[r2SCAN+SOC] yttrium gold copper silicide (Y2AuCuSi2) (P-6m2, no. 187), neutral Cu-site vacancy, 24-atom cell: N(E) within ~0.4 eV of EF = 0.389 states/eV per atom
[r2SCAN+SOC] ordered Hf4.5Zr6.5TaN12 (P3, no. 143), far pair: N(E) within ~0.4 eV of EF = 0.264 states/eV per atom
[DFT-PBEsol] Mg4Pd5Au4 intermetallic (P-1, no. 2), In substitutional on Pd (next to 3 Au, 5 Mg and 4 Pd), 1 in 10: N(E) within ~0.4 eV of EF = 0.324 states/eV per atom
[r2SCAN+SOC] La4AsPSe2 (C2): N(E) within ~0.4 eV of EF = 0.405 states/eV per atom
[DFT (LDA)] Mn2FeCo (Pmm2), Re substituting for Mn (next to 2 Co, 4 Fe and 6 Mn), 1 in 16: N(E) within ~0.4 eV of EF = 1.202 states/eV per atom
[DFT-PBEsol] cobalt rhodium sulfide (CoRh2S4) (Fd-3m, no. 227): N(E) within ~0.4 eV of EF = 0.568 states/eV per atom
[DFT-HSE06] magnesium silver germanide (Mg4Ag3Ge) (R-3m, no. 166), neutral Ge-site vacancy, 32-atom cell: N(E) within ~0.4 eV of EF = 0.267 states/eV per atom
[BEEF-vdW] YZn6Ga2 (P4/mmm), La substituting for Y, 1 in 4: N(E) within ~0.4 eV of EF = 0.252 states/eV per atom